Calculated properties

Crystal; Symmetry; Case; Functional; Remark; Result
(1 1 0) K2PuCl6 surface; C2/m, No. 12; film 17.6 angstroms in thickness; r²SCAN; -; EA 5.42 eV
SrMgAg2Ga2; -; (10-10) film, about 12 Å thick, with Hg for the outermost Ag; PBEsol+D3(BJ); doubtful; mean density of states in a window of roughly ±0.2 eV centred on EF 0.388 states/eV per atom
KBiO2; C2/c, No. 15; substitutional Pb impurity at the Bi site, 1 of 8 replaced; HSE06; -; "computed widest DOS gap near the Fermi level EF 1.676 eV; computed highest occupied to lowest unoccupied eigenvalue gap 0.927 eV; net spin magnetic moment per cell 1 Bohr magnetons; largest single-site spin moment (m_max) 0.183 Bohr magnetons"
CsKS; P4/nmm, No. 129; neutral interstitial O, supercell size: 24 atoms, reference: pure elements; r²SCAN; -; E_f -1.37 eV
ordered PtSe1.5Te0.25S0.25; Cm, No. 8; -; rev-vdW-DF2; -; "mean density of states in a window of roughly ±0.4 eV centred on EF 0.309 states/eV per atom; energy of mixing ΔE_mix (reference states: Pt2Se3Te and Pt2Se3S, both in space group C2/m) 3.013 meV per atom"
Y2NiGe; -; (010)-cut slab, ≈8-Å-thick layer with the outermost Ni substituted by Pd, indices in the ordered crystal's lattice basis; PBEsol; -; workfunction 3.42 eV
(1 0 0) Ni2HfGe2 surface; P4/nmm, No. 129; film 7.5 angstroms in thickness; LDA; -; mean density of states in a window of roughly ±0.2 eV centred on EF 0.637 states/eV per atom
(10-11) Ni2Se3 surface; R-3c, No. 167; film 7.5 angstroms in thickness; HISS; -; computed energy band gap 0.00 eV
ordered Cd0.5Hg0.5S0.25Te0.75; Cm, No. 8; -; PET-OMAD-S (machine-learned potential); -; volume per atom 31.9 Å^3/atom
Y6RuIn2; P31m, No. 157; substitutional Ge impurity at the In site, 1 of 6 replaced; r2SCAN+SOC; -; mean density of states in a window of roughly ±0.4 eV centred on EF 0.970 states/eV per atom
(0 1 0) FePt3Ga surface; C2/c, No. 15; film 14.5 angstroms in thickness; PBEsol; -; net magnetic moment μ 0.73 μB per atom
IrRu3O8; R-3; -; PBEsol; -; energy of mixing ΔE_mix (reference states: RuO2 and IrO2, both in space group Pa-3) -12.95 meV per atom